Calculated properties

rev-vdW-DF2 gives CH3NC(CH3)NC* + O* → CH2NC(CH3)NC* + OH* on Ru(0001) a C-H bond length in the transition state (breaking bond) of 1.46 Å, a d(H–O) at the transition state for the incipient bond of 1.24 Å, an imaginary frequency of the transition state (magnitude, rigid slab) of 1382 cm⁻¹, a net charge on the adsorbate at the saddle point (Bader partitioning) of -1.42 e and a zero-point energy correction to the forward activation energy of -0.15 eV.

rev-vdW-DF2 predicts that the reaction cyclo[C(CH3)CH2CH2CHCH]* → MeCpH* + H* on Rh(111) (MeCpH: 1-methylcyclopentadiene) (remark: the saddle is mainly another motion than the bond's breaking) has a C-H bond length in the transition state (breaking bond) of 1.15 Å, an imaginary frequency of the transition state (magnitude, rigid slab) of 157 cm⁻¹, a net charge on the adsorbate at the saddle point (Bader partitioning) of -0.09 e and a zero-point energy correction to the forward activation energy of -0.04 eV.

rev-vdW-DF2 gives the reaction Mo(CH2CHCH2)Cp(CO)2* + O* → Mo(cyclo[CCHCHCHCH])(CH2CHCH2)(CO)2* + OH* on Mo(321) (remark: the barrier may be far too high, as the path may not begin at the reactant's lowest pose) a C-H bond length in the transition state (breaking bond) of 1.71 Å, a d(H–O) at the transition state for the incipient bond of 1.07 Å, an imaginary frequency of the transition state (magnitude, rigid slab) of 313 cm⁻¹, a net charge on the adsorbate at the saddle point (Bader partitioning) of -3.87 e and a zero-point energy correction to the forward activation energy of -0.07 eV.

rev-vdW-DF2 predicts that the reaction Ir(acac)3* → Ir(CH3C(O)CC(CH3)O)(acac)2* + H* on Ir(111) precovered with 23.6 B per nm² (1.61 nm² cell, acac: acetylacetonate) (remark: the search may have missed a lower arrangement of the layer) has a C-H bond length in the transition state (breaking bond) of 1.56 Å, an imaginary frequency of the transition state (magnitude, rigid slab) of 1173 cm⁻¹, a net charge on the adsorbate at the saddle point (Bader partitioning) of -0.28 e and a zero-point energy correction to the forward activation energy of -0.13 eV.